In2O3 with an amorphous structure, O atom (bonded to 4 In; 3.10 Å from the defect) at an O vacancy (charge +2; the missing O was bonded to 4 In; nearest metals In at 2.5 Å, In at 2.6 Å, In at 2.6 Å, In at 2.8 Å and In at 3.3 Å) by HSE06 on r2SCAN geometries (remark: such values missed their lab check; a learned potential made the glass) -> quadrupole coupling C_Q of ¹⁷O -2.03 MHz
(2,4-dimethylpentadienyl)(ethylcyclopentadienyl)ruthenium adsorbed on bare β-Mo2N(001), not dissociated, surface concentration 0.69E14 cm-2 by rev-vdW-DF2 (remark: partly dissociated, with a bond stretched by over 18%; the surface is metastable, as it has a lower form) -> shortest bond from adsorbate Ru to surface Mo 2.79 Å
reaction Sc(Me-amd)2* → Sc(CH3NC(CH3)NCH2)(Me-amd)* + H* on Al/Sc-terminated Al3Sc(111), Me-amd: N,N'-dimethylacetamidinate by harmonic transition-state theory on RPBE//rev-vdW-DF2 -> log10 of the forward rate constant in s⁻¹ (200 °C) 3.3, log10 of the forward rate constant in s⁻¹ (300 °C) 5.0, log10 of the forward rate constant in s⁻¹ (400 °C) 6.2, log10 of the backward rate constant in s⁻¹ (300 °C, per site at unit coverages) 5.5
ZrO2 (P42/nmc), Mn on Zr's site by r2SCAN -> distance from the Mn atom to its nearest neighbour, O (charge +3) 1.63 Å, displacement of the Mn atom from the lattice site (charge +3) 0.00 Å, distance from the Mn atom to its nearest neighbour, O (charge +2) 1.67 Å, displacement of the Mn atom from the lattice site (charge +2) 0.01 Å, distance from the Mn atom to its nearest neighbour, O (charge -1) 1.90 Å, displacement of the Mn atom from the lattice site (charge -1) 0.31 Å